Calculated properties

[PET-OMat-S (machine-learned potential)] tetragonal ordered In₀.₈Al₀.₂P₀.₈As₀.₂ (I4̄m2, no. 119): lowest optical phonon at the zone centre (negative if imaginary) = 49.21 cm⁻¹
[PBEsol] monoclinic Cu₇Al₃ (C2/m, no. 12), (100) slab, 12.8 Å thick layer: surface energy = 1.79 J/m²
[MACE-MPA-0 (machine-learned potential)] tetragonal Fe₄Al₃ (I4/mmm, no. 139), (101) slab, 8.7 Å thick layer: surface energy = 2.04 J/m²
[HSE06+D3(BJ)] 1T-VSe₂, Ge(Se), substituted fraction x = 1/18 (remark: doubtful): net spin moment of the cell = 6.314 μB, largest spin moment on one atom = 1.723 μB
[r2SCAN] trigonal LaAl₂Ge₂ (P3̄m1, no. 164): density of states within about 0.2 eV of the Fermi level = 0.344 states/eV per atom
[AM05] tetragonal ordered MgS₀.₇₅Te₀.₁₂₅Se₀.₁₂₅ (I4̄2m, no. 121): mean electron effective mass = 0.27 electron masses
[HSE06] rhombohedral Ba₃CaNi (R3̄m, no. 166), Cu(Ni), substituted fraction x = 1/7: substitution energy = -0.04 eV
[r²SCAN+D3(BJ)-ATM] rhombohedral ordered In₀.₈Ga₀.₂N (R3m, no. 160), O(N) (site 5 of 5), substituted fraction x = 1/15: substitution energy = -2.27 eV
[r²SCAN+SOC] trigonal ordered Cd₀.₁₂₅Hg₀.₅Zn₀.₃₇₅S (P3m1, no. 156), Mg(Zn) (site 3 of 3), substituted fraction x = 1/9: substitution energy = -1.50 eV
[AM05] CaAlSi (I41md): density of states within about 0.4 eV of the Fermi level = 0.378 states/eV per atom
[r2SCAN] hexagonal MoAl₅ (P6₃22, no. 182), Hf(Mo), substituted fraction x = 1/8: density of states within about 0.4 eV of the Fermi level = 0.220 states/eV per atom
[HSE06] monoclinic IrBiP (P2₁/c, no. 14), (001) slab, 8.8 Å thick layer: work function = 4.63 eV